Relaxed structures from a DFT study of Mn on Si's site at the Frank partial of interstitial type in Si (Fd-3m)

They can include metastable forms and reference structures, such as a clean host or a free molecule. Learned potentials proposed many of the starting structures, and made any amorphous part.

The defect in the dipole's cell (MnSi623, net moment 3 μB), relaxed in r2SCAN:
624
Lattice="20.0514 -20.3168 -0.0005 20.2121 20.3168 -0.0013 0 0 15.3992" pbc="T T T"
Si 25.355 -12.401 0.018
Si 18.651 -9.758 0.018
Si 14.125 -9.15 0.006
Si 20.9 -9.012 0.036
Si 14.143 -6.76 0.042
Si 25.569 6.809 0.031
Si 18.802 9.019 0.035
Si 25.582 9.198 -0.001
Si 21.049 9.773 0.014
Si 14.335 12.393 0.022
Si 25.371 -10.06 0.053
Si 27.657 -9.538 0.095
Si 27.651 -7.159 0.108
Si 20.931 -6.661 0.072
Si 29.916 -6.592 0.119
Si 23.21 -5.978 0.089
Si 16.38 -5.892 0.064
Si 23.269 -3.603 0.122
Si 16.397 -3.514 0.113
Si 25.554 -2.893 0.139
Si 11.806 -2.808 0.119
Si 18.678 -2.735 0.119
Si 21.06 2.751 0.113
Si 27.968 2.931 0.055
Si 23.338 3.534 0.098
Si 16.463 3.601 0.131
Si 23.341 5.917 0.054
Si 16.503 5.976 0.093
Si 9.779 6.553 0.127
Si 18.782 6.668 0.071
Si 12.045 7.132 0.113
Si 12.041 9.512 0.096
Si 14.324 10.049 0.056
Si 29.938 -4.206 0.166
Si 25.748 -0.487 0.167
Si 18.738 -0.364 0.181
Si 21.02 0.378 0.174
Si 14.175 2.891 0.161
Si 9.759 4.157 0.174
Si 14.186 0.471 0.274
Si 11.922 -0.295 0.425
Mn 28.105 0.407 0.435
Si 8.293 -1.334 1.474
Si 6.004 -1.133 1.601
Si 33.647 1.149 1.648
Si 31.352 1.388 1.583
Si 35.803 -1.943 1.748
Si 33.683 -1.115 1.682
Si 5.944 1.128 1.658
Si 3.832 1.956 1.746
Si 37.789 1.981 1.749
Si 22.072 18.353 1.738
Si 19.726 -19.146 1.762
Si 17.552 -15.994 1.846
Si 6.384 -4.758 1.843
Si 8.504 -3.628 1.841
Si 31.177 3.696 1.842
Si 33.307 4.799 1.849
Si 22.124 16.012 1.839
Si 19.922 19.16 1.76
Si 24.113 -16.063 1.873
Si 19.748 -15.204 1.861
Si 26.441 -13.257 1.943
Si 13.083 -13.191 1.875
Si 19.751 -12.872 1.901
Si 15.267 -12.222 1.894
Si 21.987 -12.147 1.92
Si 15.278 -9.865 1.928
Si 10.813 -9.558 1.895
Si 17.508 -9.012 1.947
Si 10.86 -7.181 1.89
Si 33.325 -4.74 1.908
Si 35.617 -4.247 1.877
Si 6.36 4.735 1.899
Si 28.842 7.241 1.89
Si 22.199 9.035 1.941
Si 28.888 9.615 1.895
Si 24.424 9.901 1.922
Si 17.704 12.153 1.92
Si 24.43 12.257 1.887
Si 19.937 12.885 1.898
Si 26.613 13.234 1.867
Si 13.251 13.25 1.947
Si 19.93 15.217 1.859
Si 28.741 -10.452 2.025
Si 22.012 -9.812 1.958
Si 24.288 -9.189 1.981
Si 31.003 -7.514 2.034
Si 24.315 -6.827 2.012
Si 17.53 -6.65 1.985
Si 26.596 -6.214 2.036
Si 12.984 -6.024 1.971
Si 19.795 -5.877 2
Si 12.976 -3.589 2.034
Si 19.837 -3.512 2.037
Si 22.131 -2.784 2.045
Si 15.24 -2.734 2.044
Si 24.522 2.752 2.012
Si 19.902 3.528 2.034
Si 26.764 3.655 1.979
Si 19.927 5.893 1.997
Si 26.721 6.079 1.968
Si 13.113 6.2 2.042
Si 22.188 6.672 1.976
Si 15.393 6.821 2.015
Si 8.695 7.487 2.037
Si 15.413 9.185 1.982
Si 17.687 9.817 1.958
Si 10.958 10.427 2.025
Si 26.639 -3.809 2.061
Si 28.932 -3.229 2.149
Si 22.215 -0.406 2.075
Si 24.522 0.343 2.07
Si 17.592 0.421 2.111
Si 17.612 2.797 2.057
Si 10.796 3.152 2.133
Si 13.077 3.794 2.077
Si 15.321 -0.34 2.17
Si 10.878 0.715 2.426
Si 28.956 -0.829 2.454
Si 8.821 -0.065 3.337
Si 30.903 0.044 3.44
Si 5.023 -1.921 3.548
Si 7.143 1.596 3.579
Si 34.636 1.944 3.587
Si 20.741 -18.343 3.692
Si 32.579 -1.597 3.651
Si 2.866 -1.156 3.654
Si 36.813 -1.145 3.676
Si 2.829 1.156 3.67
Si 36.791 1.169 3.668
Si 18.905 18.356 3.687
Si 20.824 -16.001 3.782
Si 23.043 -15.265 3.801
Si 16.462 -15.225 3.777
Si 23.076 -12.952 3.842
Si 16.43 -12.902 3.815
Si 18.644 -12.097 3.83
Si 11.958 -10.221 3.821
Si 9.71 -6.529 3.805
Si 5.178 -4.209 3.758
Si 9.729 -4.14 3.79
Si 32.257 -3.884 3.837
Si 7.444 3.879 3.82
Si 29.966 4.192 3.795
Si 34.504 4.237 3.766
Si 29.987 6.58 3.808
Si 32.125 7.732 3.803
Si 27.741 10.268 3.82
Si 21.05 12.114 3.826
Si 27.785 12.63 3.799
Si 23.261 12.928 3.808
Si 16.613 12.956 3.843
Si 23.221 15.249 3.769
Si 16.639 15.271 3.804
Si 18.853 16.013 3.78
Si 25.357 -12.399 3.868
Si 25.374 -10.056 3.904
Si 18.653 -9.756 3.868
Si 27.66 -9.531 3.946
Si 14.121 -9.157 3.856
Si 20.902 -9.009 3.886
Si 14.142 -6.765 3.892
Si 20.933 -6.657 3.922
Si 23.212 -5.971 3.939
Si 16.379 -5.894 3.913
Si 27.904 2.849 3.928
Si 23.347 3.527 3.932
Si 23.342 5.912 3.901
Si 16.503 5.976 3.942
Si 18.782 6.667 3.919
Si 25.566 6.811 3.885
Si 18.802 9.019 3.884
Si 25.58 9.201 3.853
Si 12.042 9.512 3.948
Si 21.049 9.773 3.863
Si 14.325 10.048 3.906
Si 14.336 12.392 3.872
Si 27.66 -7.15 3.96
Si 29.931 -6.594 3.984
Si 29.954 -4.208 4.04
Si 23.265 -3.593 3.971
Si 16.398 -3.514 3.96
Si 25.554 -2.886 3.991
Si 11.806 -2.809 3.969
Si 18.68 -2.736 3.964
Si 18.752 -0.364 4.017
Si 21.043 0.377 3.997
Si 21.066 2.75 3.956
Si 14.175 2.89 4.01
Si 16.463 3.6 3.979
Si 9.759 4.157 4.024
Si 9.779 6.553 3.978
Si 12.045 7.132 3.964
Si 25.571 -0.46 4.07
Si 14.185 0.47 4.122
Si 27.833 0.315 4.215
Si 11.921 -0.296 4.274
Si 8.288 -1.334 5.325
Si 31.407 1.356 5.387
Si 5.999 -1.133 5.452
Si 5.939 1.128 5.51
Si 33.689 1.148 5.506
Si 19.729 -19.146 5.615
Si 35.86 -1.951 5.625
Si 33.761 -1.113 5.576
Si 3.826 1.954 5.599
Si 37.793 1.981 5.605
Si 22.068 18.355 5.588
Si 19.918 19.16 5.612
Si 24.112 -16.064 5.723
Si 17.554 -15.994 5.697
Si 19.75 -15.204 5.712
Si 13.082 -13.2 5.725
Si 15.265 -12.226 5.744
Si 10.811 -9.564 5.744
Si 10.86 -7.185 5.739
Si 6.382 -4.756 5.694
Si 35.628 -4.251 5.731
Si 8.503 -3.627 5.691
Si 31.189 3.66 5.694
Si 6.359 4.735 5.748
Si 33.306 4.79 5.702
Si 28.84 7.229 5.741
Si 28.888 9.607 5.743
Si 24.428 12.259 5.739
Si 19.937 12.885 5.748
Si 26.611 13.236 5.718
Si 19.931 15.217 5.709
Si 22.123 16.014 5.688
Si 26.441 -13.257 5.792
Si 19.753 -12.872 5.751
Si 21.988 -12.146 5.77
Si 15.277 -9.869 5.778
Si 22.013 -9.811 5.808
Si 24.289 -9.186 5.83
Si 17.506 -9.015 5.796
Si 17.527 -6.653 5.834
Si 12.984 -6.026 5.82
Si 19.791 -5.88 5.849
Si 33.336 -4.743 5.76
Si 19.926 5.891 5.845
Si 26.723 6.057 5.808
Si 22.187 6.669 5.823
Si 22.198 9.033 5.79
Si 15.414 9.184 5.832
Si 17.687 9.816 5.807
Si 24.421 9.903 5.773
Si 17.705 12.152 5.77
Si 13.257 13.248 5.801
Si 28.743 -10.451 5.875
Si 31.009 -7.516 5.893
Si 24.314 -6.822 5.861
Si 26.595 -6.207 5.884
Si 26.634 -3.798 5.913
Si 12.976 -3.59 5.882
Si 19.829 -3.516 5.886
Si 22.119 -2.787 5.897
Si 15.24 -2.735 5.892
Si 22.158 -0.41 5.943
Si 17.612 2.796 5.903
Si 24.486 2.752 5.876
Si 19.902 3.526 5.878
Si 26.742 3.614 5.858
Si 13.078 3.792 5.926
Si 13.114 6.198 5.891
Si 15.394 6.82 5.865
Si 8.695 7.487 5.887
Si 10.96 10.425 5.88
Si 28.911 -3.158 5.972
Si 15.324 -0.341 6.014
Si 17.596 0.42 5.951
Si 24.429 0.354 5.975
Si 10.796 3.151 5.983
Si 28.827 -0.71 6.253
Si 10.88 0.715 6.275
Si 8.823 -0.065 7.185
Si 30.852 0.066 7.234
Si 5.015 -1.919 7.4
Si 7.144 1.596 7.427
Si 32.532 -1.59 7.475
Si 2.856 -1.157 7.509
Si 2.822 1.156 7.525
Si 36.801 1.171 7.529
Si 34.649 1.945 7.45
Si 20.732 -18.344 7.551
Si 20.823 -16.002 7.634
Si 16.463 -15.225 7.629
Si 5.175 -4.207 7.609
Si 9.73 -4.142 7.638
Si 36.842 -1.142 7.55
Si 29.967 4.176 7.64
Si 34.507 4.237 7.62
Si 27.785 12.626 7.646
Si 23.218 15.253 7.619
Si 18.857 16.012 7.633
Si 18.925 18.355 7.554
Si 23.042 -15.266 7.651
Si 23.076 -12.953 7.692
Si 16.431 -12.903 7.665
Si 25.357 -12.398 7.718
Si 18.644 -12.098 7.68
Si 11.958 -10.224 7.67
Si 18.652 -9.757 7.718
Si 14.12 -9.16 7.705
Si 20.901 -9.01 7.735
Si 14.14 -6.768 7.741
Si 9.71 -6.531 7.654
Si 32.25 -3.881 7.678
Si 7.444 3.878 7.669
Si 29.988 6.569 7.655
Si 25.567 6.796 7.73
Si 32.123 7.728 7.651
Si 18.801 9.019 7.734
Si 25.581 9.191 7.697
Si 21.048 9.772 7.712
Si 27.741 10.263 7.667
Si 21.048 12.114 7.676
Si 14.34 12.39 7.725
Si 23.257 12.933 7.657
Si 16.617 12.954 7.696
Si 16.644 15.268 7.658
Si 25.374 -10.055 7.752
Si 27.66 -9.529 7.795
Si 27.657 -7.147 7.807
Si 20.929 -6.659 7.771
Si 29.921 -6.567 7.823
Si 23.208 -5.973 7.788
Si 16.376 -5.897 7.763
Si 23.253 -3.596 7.823
Si 16.393 -3.517 7.81
Si 25.539 -2.888 7.845
Si 11.807 -2.81 7.818
Si 18.673 -2.738 7.815
Si 21.049 2.75 7.81
Si 27.899 2.837 7.804
Si 23.326 3.533 7.795
Si 16.465 3.599 7.828
Si 23.335 5.915 7.754
Si 16.503 5.975 7.792
Si 9.78 6.552 7.827
Si 18.781 6.666 7.769
Si 12.046 7.128 7.814
Si 12.044 9.506 7.797
Si 14.326 10.047 7.757
Si 29.939 -4.167 7.866
Si 25.531 -0.464 7.942
Si 18.727 -0.366 7.872
Si 21.002 0.377 7.86
Si 14.177 2.889 7.859
Si 9.759 4.156 7.873
Si 14.19 0.47 7.97
Si 11.925 -0.296 8.122
Si 27.785 0.314 8.102
Si 8.292 -1.334 9.171
Si 31.366 1.354 9.223
Si 6.003 -1.133 9.3
Si 33.652 1.149 9.346
Si 33.714 -1.113 9.413
Si 5.943 1.128 9.358
Si 3.83 1.955 9.447
Si 19.718 -19.146 9.478
Si 6.383 -4.756 9.541
Si 8.504 -3.627 9.54
Si 35.825 -1.945 9.469
Si 37.779 1.978 9.476
Si 31.185 3.659 9.546
Si 22.123 16.013 9.542
Si 22.066 18.354 9.451
Si 19.915 19.16 9.482
Si 24.113 -16.064 9.573
Si 17.552 -15.995 9.55
Si 19.748 -15.205 9.563
Si 26.441 -13.258 9.641
Si 13.081 -13.201 9.574
Si 19.751 -12.874 9.601
Si 15.264 -12.227 9.593
Si 21.986 -12.148 9.62
Si 15.276 -9.87 9.627
Si 10.811 -9.564 9.593
Si 17.504 -9.017 9.646
Si 10.859 -7.186 9.588
Si 33.331 -4.74 9.604
Si 35.622 -4.248 9.578
Si 6.359 4.734 9.598
Si 33.304 4.789 9.552
Si 28.841 7.224 9.588
Si 22.197 9.035 9.64
Si 28.888 9.604 9.59
Si 24.419 9.907 9.614
Si 17.705 12.152 9.624
Si 24.427 12.262 9.582
Si 19.937 12.885 9.6
Si 26.611 13.237 9.564
Si 13.253 13.25 9.647
Si 19.931 15.217 9.563
Si 28.742 -10.453 9.722
Si 22.011 -9.813 9.657
Si 24.287 -9.189 9.679
Si 31.005 -7.515 9.726
Si 24.309 -6.826 9.71
Si 17.524 -6.655 9.684
Si 26.59 -6.213 9.733
Si 12.983 -6.027 9.67
Si 19.787 -5.883 9.699
Si 12.976 -3.591 9.733
Si 19.822 -3.519 9.737
Si 15.239 -2.735 9.744
Si 24.473 2.753 9.73
Si 19.898 3.528 9.736
Si 26.729 3.621 9.718
Si 19.923 5.892 9.697
Si 26.719 6.062 9.661
Si 13.115 6.197 9.742
Si 22.184 6.671 9.676
Si 15.394 6.82 9.715
Si 8.695 7.486 9.736
Si 15.414 9.184 9.683
Si 17.688 9.816 9.659
Si 10.959 10.426 9.721
Si 26.623 -3.805 9.762
Si 28.898 -3.161 9.821
Si 22.11 -2.79 9.75
Si 22.127 -0.412 9.796
Si 17.59 0.421 9.811
Si 24.384 0.355 9.828
Si 17.609 2.796 9.757
Si 10.797 3.15 9.832
Si 13.078 3.791 9.776
Si 15.32 -0.341 9.869
Si 28.806 -0.716 10.108
Si 10.881 0.714 10.124
Si 8.824 -0.066 11.034
Si 30.819 0.078 11.091
Si 5.028 -1.921 11.249
Si 32.499 -1.585 11.327
Si 7.147 1.596 11.276
Si 34.581 1.931 11.319
Si 20.743 -18.343 11.399
Si 2.872 -1.156 11.359
Si 36.788 -1.144 11.41
Si 2.831 1.156 11.374
Si 36.748 1.17 11.388
Si 18.885 18.358 11.41
Si 20.825 -16.002 11.483
Si 23.043 -15.266 11.501
Si 16.457 -15.229 11.478
Si 23.075 -12.954 11.542
Si 16.427 -12.906 11.515
Si 18.64 -12.101 11.529
Si 11.958 -10.221 11.519
Si 9.71 -6.528 11.502
Si 5.179 -4.21 11.459
Si 9.73 -4.14 11.487
Si 32.247 -3.881 11.524
Si 7.445 3.879 11.519
Si 29.965 4.176 11.49
Si 34.499 4.231 11.472
Si 29.99 6.571 11.505
Si 32.124 7.731 11.5
Si 25.576 9.208 11.539
Si 27.74 10.269 11.511
Si 21.051 12.114 11.527
Si 27.785 12.631 11.492
Si 23.261 12.927 11.507
Si 16.612 12.958 11.546
Si 23.222 15.248 11.47
Si 16.637 15.273 11.508
Si 18.851 16.013 11.483
Si 25.356 -12.401 11.567
Si 25.372 -10.06 11.601
Si 18.649 -9.76 11.567
Si 27.657 -9.538 11.642
Si 14.12 -9.158 11.555
Si 20.898 -9.014 11.585
Si 14.141 -6.766 11.591
Si 20.925 -6.663 11.621
Si 23.203 -5.979 11.638
Si 16.377 -5.896 11.614
Si 23.336 5.918 11.605
Si 16.503 5.975 11.643
Si 18.781 6.667 11.621
Si 25.557 6.824 11.571
Si 18.802 9.018 11.586
Si 12.042 9.512 11.645
Si 21.049 9.773 11.563
Si 14.324 10.05 11.606
Si 14.335 12.394 11.574
Si 27.654 -7.159 11.652
Si 29.921 -6.594 11.661
Si 29.941 -4.207 11.687
Si 23.247 -3.603 11.674
Si 16.395 -3.516 11.662
Si 25.531 -2.9 11.695
Si 11.806 -2.808 11.668
Si 18.675 -2.737 11.669
Si 18.732 -0.365 11.731
Si 21.012 0.379 11.728
Si 21.054 2.752 11.665
Si 14.175 2.89 11.711
Si 27.882 2.854 11.666
Si 23.333 3.534 11.658
Si 16.463 3.6 11.681
Si 9.76 4.157 11.723
Si 9.78 6.552 11.676
Si 12.045 7.131 11.662
Si 25.482 -0.475 11.78
Si 14.187 0.47 11.823
Si 27.716 0.313 11.917
Si 11.923 -0.295 11.973
Si 8.296 -1.334 13.023
Si 31.254 1.328 13.135
Si 6.008 -1.133 13.151
Si 5.947 1.127 13.208
Si 33.563 1.147 13.222
Si 19.722 -19.147 13.317
Si 35.761 -1.934 13.337
Si 33.628 -1.112 13.299
Si 3.836 1.956 13.297
Si 37.783 1.979 13.307
Si 22.073 18.352 13.29
Si 19.923 19.159 13.316
Si 24.114 -16.063 13.423
Si 17.552 -15.995 13.397
Si 19.748 -15.205 13.412
Si 13.078 -13.199 13.423
Si 15.262 -12.227 13.442
Si 10.812 -9.557 13.441
Si 10.859 -7.181 13.437
Si 6.385 -4.758 13.392
Si 35.613 -4.244 13.429
Si 8.505 -3.628 13.39
Si 31.169 3.661 13.406
Si 6.36 4.735 13.448
Si 33.294 4.789 13.397
Si 28.843 7.243 13.434
Si 28.888 9.616 13.435
Si 24.43 12.257 13.436
Si 19.937 12.885 13.448
Si 26.614 13.234 13.416
Si 19.93 15.216 13.41
Si 22.124 16.011 13.389
Si 26.441 -13.258 13.491
Si 19.75 -12.874 13.451
Si 21.985 -12.149 13.469
Si 15.276 -9.868 13.477
Si 22.009 -9.815 13.507
Si 24.285 -9.195 13.528
Si 17.505 -9.015 13.496
Si 17.527 -6.653 13.534
Si 12.984 -6.024 13.52
Si 33.323 -4.736 13.456
Si 19.925 5.893 13.548
Si 26.713 6.097 13.49
Si 22.186 6.673 13.528
Si 22.199 9.036 13.491
Si 15.413 9.185 13.532
Si 17.687 9.816 13.508
Si 24.424 9.902 13.469
Si 17.704 12.152 13.471
Si 13.248 13.253 13.498
Si 28.741 -10.453 13.573
Si 31.001 -7.515 13.58
Si 24.306 -6.833 13.559
Si 26.589 -6.231 13.579
Si 19.791 -5.88 13.551
Si 26.617 -3.829 13.611
Si 12.976 -3.589 13.583
Si 19.83 -3.515 13.589
Si 28.918 -3.229 13.64
Si 22.121 -2.786 13.606
Si 15.239 -2.734 13.595
Si 17.61 2.797 13.608
Si 24.505 2.756 13.584
Si 19.899 3.528 13.587
Si 26.742 3.685 13.574
Si 13.077 3.794 13.626
Si 13.114 6.199 13.591
Si 15.394 6.821 13.565
Si 8.695 7.486 13.586
Si 10.957 10.426 13.573
Si 22.166 -0.406 13.66
Si 15.32 -0.34 13.721
Si 24.444 0.348 13.718
Si 17.59 0.421 13.664
Si 10.797 3.152 13.682
Si 28.594 -0.848 13.899
Si 10.881 0.715 13.975
Si 8.825 -0.066 14.886
Si 5.026 -1.921 15.097
Si 30.616 0.114 15.056
Si 7.149 1.596 15.127
Si 34.607 1.943 15.135
Si 20.743 -18.343 15.241
Si 32.373 -1.564 15.206
Si 2.869 -1.157 15.204
Si 36.817 -1.142 15.233
Si 2.831 1.156 15.22
Si 36.769 1.171 15.22
Si 18.906 18.355 15.241
Si 20.824 -16.001 15.332
Si 16.458 -15.226 15.326
Si 5.179 -4.21 15.308
Si 9.73 -4.141 15.338
Si 34.499 4.238 15.313
Si 29.967 4.266 15.336
Si 27.786 12.628 15.346
Si 23.222 15.248 15.319
Si 18.851 16.012 15.33
Si 23.043 -15.266 15.35
Si 23.075 -12.953 15.391
Si 16.427 -12.903 15.364
Si 18.641 -12.099 15.379
Si 11.965 -10.204 15.369
Si 9.711 -6.53 15.353
Si 32.24 -3.878 15.382
Si 7.445 3.879 15.37
Si 30.009 6.625 15.354
Si 32.137 7.757 15.351
Si 27.743 10.265 15.366
Si 21.05 12.114 15.376
Si 23.261 12.928 15.358
Si 16.612 12.957 15.393
Si 16.635 15.272 15.354
